{"compound": "corundum (Al2O3)", "system": "Mn_Al, charge +1, 3 unpaired electrons, no free-carrier scattering, 1e20 defects/cm³, averaged over directions", "method": "r2SCAN + T-matrix and Boltzmann transport", "remark": "this method missed its lab check on dopants that give free carriers; the defect's scattering is probably a little low; leaves out scattering by the defect's spin or reorientation", "κ_ph at T = 200 K [W m-1 K-1]": 66.7, "κ_ph at T = 400 K [W m-1 K-1]": 25.5, "κ_ph at T = 600 K [W m-1 K-1]": 16.4}
{"compound": "zinc-blende InP", "system": "Ru_In, charge +1, no free-carrier scattering, 1e20 defects/cm³", "method": "r2SCAN + T-matrix and Boltzmann transport", "remark": "this method missed its lab check on dopants that give free carriers; the defect's scattering is probably a little low", "κ_ph at T = 200 K [W m-1 K-1]": 49.3, "κ_ph at T = 400 K [W m-1 K-1]": 26.2, "κ_ph at T = 600 K [W m-1 K-1]": 17.2}
{"compound": "4H-SiC", "system": "Ir_Si, 4H polytype, hexagonal (h) Si site, charge +1, no free-carrier scattering, 1e20 defects/cm³, averaged over directions", "method": "PBEsol (partly with r2SCAN force constants) + T-matrix and Boltzmann transport", "remark": "the same calculation in r2SCAN missed its lab check on dopants that give free carriers; the defect's scattering is probably a little low; from a small supercell, whose images affect the defect strongly; the force constants are rough", "κ_ph at T = 200 K [W m-1 K-1]": 173, "κ_ph at T = 400 K [W m-1 K-1]": 107, "κ_ph at T = 600 K [W m-1 K-1]": 78.7}
{"compound": "zinc-blende AlAs", "space_group": "F-43m", "system": "Ga on Al's site, neutral, 1e20 defects/cm³", "method": "PBEsol (partly with r2SCAN force constants) + T-matrix and Boltzmann transport", "remark": "the same calculation in r2SCAN missed its lab check", "κ_ph at T = 200 K [W m-1 K-1]": 73.0, "κ_ph at T = 400 K [W m-1 K-1]": 36.8, "κ_ph at T = 600 K [W m-1 K-1]": 23.7}